Computed values

wurtzite AlN with 33.3% In on the cation sublattice, (0001) film, biaxial strain ε = +3%, one quasi-random cation arrangement in an Al32In16N48 cell
functional: LDA
remark: not checked against measurements
a-axis lattice constant: 3.316 Å
c lattice parameter: 5.089 Å

GaIrLi2 [F-43m, #216]
functional: r²SCAN
cell parameter a: 5.939 Å

Bi4La3Pt3 [I-43d, #220]
functional: r²SCAN
remark: without dispersion, so weakly bound layers or chains may lie too far apart
cell parameter a: 10.230 Å

rutile-type TiO2 with 1 Sn substituted for Ti per 8 formula units, (001) film at -2% biaxial strain, space group Immm, the ideal rutile cell's axes a ≤ b
functional: LDA
remark: not checked against measurements; functionals give different space groups
a-axis lattice constant: 4.486 Å
lattice parameter b: 4.486 Å
unit cell parameter c: 2.997 Å
V per formula unit: 30.15 Å^3

wurtzite AlN with 25% Lu on the cation sublattice, fully relaxed Al36Lu12N48 supercell, one special quasi-random structure
functional: r²SCAN
remark: not checked against measurements
a-axis lattice constant: 3.263 Å
c lattice parameter: 5.088 Å

wurtzite AlN with 33.3% Yb on the cation sublattice, fully relaxed Al32Yb16N48 supercell, one special quasi-random structure
functional: r²SCAN
remark: not checked against measurements
a-axis lattice constant: 3.327 Å
c lattice parameter: 5.136 Å

Hf0.5Zr0.5O2:Ga (Pca2₁, 6.25% cation-site substitution, 1.56% of O sites vacant for charge balance), (111) film, biaxial strain ε = -1%, one quasi-random cation arrangement in a Hf15Zr15Ga2O63 cell
functional: PBEsol
remark: not checked against measurements
a-axis lattice constant: 5.212 Å
lattice constant b: 5.012 Å
c lattice parameter: 5.034 Å

polar orthorhombic Pca2_1 phase of HfO2 with 12.5% of its cations replaced by Al plane by plane in adjacent planes normal to its a axis and 3.12% of its O sites vacant for charge compensation, variable-cell relaxation to zero stress, Hf28Al4O62 supercell
functional: r²SCAN
remark: not checked against measurements
a-axis lattice constant: 5.264 Å
lattice constant b: 4.996 Å
c lattice parameter: 5.055 Å

layered hexagonal (held flat) AlN with B on 8.33% of the cation sites, stress-free, one quasi-random Al44B4N48 cell
functional: r²SCAN
remark: not checked against measurements
a-axis lattice constant: 3.204 Å
c lattice parameter: 4.300 Å

Mg-substituted ZnO in the layered hexagonal phase, kept flat, with Mg at 66.7% cation-site occupancy, pinned to the wurtzite polymorph's (0001) surface mesh, biaxial in-plane strain of 0%, cation disorder from a single Mg32Zn16O48 SQS
functional: r²SCAN+rVV10
remark: not checked against measurements
a-axis lattice constant: 3.257 Å
c lattice parameter: 4.490 Å

sphalerite-type GaN with Ca and Ge occupying 8.33% and 8.33% of the cation sublattice, respectively, fully relaxed Ga40Ca4Ge4N48 supercell, one special quasi-random structure
functional: PBEsol
remark: not checked against measurements
a-axis lattice constant: 4.551 Å

NaTl-type GaLi
functional: PBEsol
cell parameter a: 6.155 Å
experimental value: a = 6.15 Å (NaTl type, measured at 300 K, corrected to 10 K for thermal expansion)

polar orthorhombic (Pca21) ZrO2 with Sr on 3.12% of the cation sites and Ta on 6.25% of the cation sites, fully relaxed Zr29Ta2SrO64 supercell, one special quasi-random structure
functional: LDA
remark: not checked against measurements
a-axis lattice constant: 5.219 Å
lattice constant b: 5.021 Å
c lattice parameter: 5.039 Å

GaN:Ca,Zr (16.7 and 16.7 cat%, respectively), layered hexagonal structure with the layers fixed flat, fully relaxed Ga32Ca8Zr8N48 supercell, one special quasi-random structure
functional: r²SCAN
remark: not checked against measurements
a-axis lattice constant: 3.502 Å
c lattice parameter: 4.724 Å

wurtzite AlN with Sr on 8.33% of the cation sites and Zr on 8.33% of the cation sites, stress-free, one quasi-random Al40Sr4Zr4N48 cell
functional: LDA
remark: not checked against measurements
a-axis lattice constant: 3.200 Å
c lattice parameter: 5.050 Å

cubic zinc-blende Ga0.75Sc0.25N with 4.17% of the cations substituted by Gd, fully relaxed Ga34Sc12Gd2N48 supercell, one special quasi-random structure
functional: PBEsol
remark: not checked against measurements
a-axis lattice constant: 4.618 Å

CsCl-type LuRh
functional: r²SCAN
cell parameter a: 3.333 Å
experimental value: a = 3.334 Å (CsCl type, 298 K)

Al-doped rutile TiO2 with 2 Al replacing Ti and 1 O vacancy per 8 formula units, most stable configuration found, (001)-oriented film, +2% in-plane biaxial strain, Cm symmetry, axes of the ideal rutile cell, a ≤ b
functional: PBEsol
remark: not checked against measurements
a-axis lattice constant: 4.640 Å
lattice parameter b: 4.640 Å
unit cell parameter c: 2.913 Å
V per formula unit: 31.33 Å^3
maximum angular distortion of the unit cell from 90°: 1.9 degrees

Al-substituted rutile TiO2 with interstitial hydrogen (8-f.u. supercell, 1 Al_Ti, 1 H_i), most stable arrangement found, (001)-oriented film, +2% in-plane biaxial strain, P1 symmetry, axes of the ideal rutile cell, a ≤ b
functional: r²SCAN+rVV10
remark: not checked against measurements
a-axis lattice constant: 4.611 Å
lattice parameter b: 4.730 Å
unit cell parameter c: 2.911 Å
V per formula unit: 31.74 Å^3
maximum angular distortion of the unit cell from 90°: 0.8 degrees

GaN:Be,Sn (16.7 and 16.7 cat%, respectively), layered hexagonal structure with the layers fixed flat, fully relaxed Ga32Be8Sn8N48 supercell, one special quasi-random structure
functional: LDA
remark: not checked against measurements
a-axis lattice constant: 3.249 Å
c lattice parameter: 4.833 Å

AlN in the NaCl (B1) structure containing 4.17% magnesium and 4.17% titanium on the metal sites, fully relaxed Al44Mg2Ti2N48 supercell, one special quasi-random structure
functional: r²SCAN
remark: not checked against measurements
a-axis lattice constant: 4.061 Å

polar orthorhombic (Pca21) ZrO2 with Si on 6.25% of the cation sites, (111) film, biaxial strain ε = -1%, one quasi-random cation arrangement in a Zr30Si2O64 cell
functional: r²SCAN+rVV10
remark: not checked against measurements
a-axis lattice constant: 5.276 Å
lattice constant b: 5.032 Å
c lattice parameter: 5.045 Å

beryllium- and silicon-codoped wurtzite AlN, with 12.5% and 12.5% of cation sites occupied, respectively, fully relaxed Al36Be6Si6N48 supercell, one special quasi-random structure
functional: HSE06
remark: not checked against measurements
a-axis lattice constant: 3.053 Å
c lattice parameter: 4.894 Å

B1 MgO with 1 substitutional Be on the Mg sublattice per 16-formula-unit supercell, (001) film clamped to the lattice of TiN, space group Cm, pseudocubic axes a ≤ b
functional: PBEsol
remark: not checked against measurements
a-axis lattice constant: 4.204 Å
lattice parameter b: 4.204 Å
unit cell parameter c: 4.192 Å
V per formula unit: 18.52 Å^3
maximum angular distortion of the unit cell from 90°: 0.2 degrees

Hf0.5Zr0.5O2:Tb (Pca2₁, 12.5% cation-site substitution, 3.12% of O sites vacant for charge balance), fully relaxed Hf14Zr14Tb4O62 supercell, one special quasi-random structure
functional: HSE06
remark: not checked against measurements
a-axis lattice constant: 5.273 Å
lattice constant b: 5.091 Å
c lattice parameter: 5.140 Å

(Mg, O)-codoped rock-salt Al0.75Sc0.25N with 4.17% of the cations replaced by Mg and 4.17% of the anions by O, fully relaxed Al34Sc12Mg2N46O2 supercell, one special quasi-random structure
functional: LDA
remark: not checked against measurements
a-axis lattice constant: 4.145 Å

zinc blende AlN with Mg on 25% of the cation sites and Hf on 25% of the cation sites, stress-free, one quasi-random Al24Mg12Hf12N48 cell
functional: r²SCAN
remark: not checked against measurements
a-axis lattice constant: 4.596 Å

Zr3Cu4Si4 [Immm], axes a < b < c
functional: r²SCAN
cell parameter a: 3.926 Å
lattice parameter b: 6.370 Å
unit-cell parameter c: 13.062 Å

GaPPd5 [P4/mmm, #123]
functional: r²SCAN
remark: the lattice has imaginary phonons at 295 K in one or more functionals
cell parameter a: 3.898 Å
unit-cell parameter c: 6.796 Å
experimental value: a = 3.871, c = 6.735 Å (tetragonal)

wurtzite GaN with 33.3% Gd on the cation sublattice, (0001) film, biaxial strain ε = 0%, one quasi-random cation arrangement in a Ga32Gd16N48 cell
functional: LDA
remark: not checked against measurements
a-axis lattice constant: 3.373 Å
c lattice parameter: 5.298 Å

Y-substituted GaN in the layered hexagonal phase, kept flat, with Y at 4.17% cation-site occupancy, fully relaxed Ga46Y2N48 supercell, one special quasi-random structure
functional: r²SCAN+rVV10
remark: not checked against measurements
a-axis lattice constant: 3.332 Å
c lattice parameter: 4.705 Å

rs-AlN with 25 cation% Er, fully relaxed Al36Er12N48 supercell, one special quasi-random structure
functional: PBEsol
remark: not checked against measurements
a-axis lattice constant: 4.302 Å